Calculated properties

MgAg [R-3m]
functional: LDA
calculated bandgap: 0.0 eV
experiment: MgAg (Pm-3m): band gap 0 eV (metallic, no gap)

rutile titanium dioxide, (100)-plane biaxial strain: +3%, cell clamped out of plane
functional: GFN1-xTB (tight binding)
remark: without LO-TO splitting
maximum zone-center phonon frequency (no LO-TO splitting): 612 cm^-1
experiment: unstrained TiO2 (rutile, P42/mnm): highest zone-centre phonon 826 cm⁻¹ (B2g, highest Raman-active mode)